DD-r²SCANH with spin-orbit coupling run on orthorhombic SrRb2Br4 (space group Cmce) finished: calculated energy band gap = 7.18 eV
r²SCAN+rVV10 run on tetragonal Ca4Sb2Te (space group I-42d) finished: atomic volume = 30.1 A^3/atom
r²SCANh run on Zn8CrTi7N16 (space group P1) finished: calculated energy band gap = 2.25 eV
the study of a defect (r²SCAN, against HSE06's band edges) run on tetragonal HfMgN2 (space group I41/amd), tin dopant on a hafnium site finished: E_form (mid-gap Fermi level, growth conditions favoring the defect) = 1.74 eV
DFT (r2SCAN) run on Li6Bi2O7 (space group P21/c) finished: bulk modulus B = 87 GPa
DFT (r2SCAN) run on hexagonal Y3Ca (space group P63/mmc) finished: ΔH_f = 0.07 eV per atom
DFT (r2SCAN) run on rhombohedral InBiSe3 (space group R3m) finished: electronic part of the relative permittivity at the r²SCAN level = 12.02
DFT (r2SCAN) run on YWB4 (space group Immm), (001) surface finished: work function Φ = 4.93 eV
DFT (r2SCAN) run on monoclinic NbTa5C6 (space group C2/m), dilute Mo solute finished: dissolution energy of molybdenum = 0.17 eV, dissolution energy of molybdenum at saturation = 0.49 eV, ΔV_rel(Mo) = -1.6 Å3
DFT (r2SCAN) run on beta-Co2As2O7 (space group C2/m) finished: largest atomic magnetic moment = 2.58 Bohr magnetons, spontaneous magnetization = 0.00 T, E(lowest non-FM order) − E(FM) = -17 meV per magnetic atom
DFT (LDA) run on hexagonal Y3SiN2 (space group P63/mmc), (10-11) facet finished: specific surface energy = 1.48 J/m2
r²SCAN+rVV10 run on triclinic W7PtSe16 (space group P1) finished: ΔH_f = -0.48 eV per atom
hybrid DFT (HSE06) run on triclinic W5NbY36O72 (space group P-1) finished: calculated energy band gap = 0.00 eV
DFT (r2SCAN) run on YTa3N6 (space group P21/m), (10-1) surface (remark: may be polar) finished: specific surface energy = 1.33 J/m2
r²SCAN+rVV10 run on tetragonal InCd2AgSe4 (space group I-42m) finished: ρ_calc = 5.66 g/cc, energy above the convex hull of competing phases = 1 meV atom⁻¹, cohesive energy E_c = 3.02 eV per atom
DFT (r2SCAN) run on tetragonal CuLiO (space group I4/mmm), neutral oxygen-site vacancy finished: net moment change per monovacancy (ΔM_vac) = 0.00 Bohr magnetons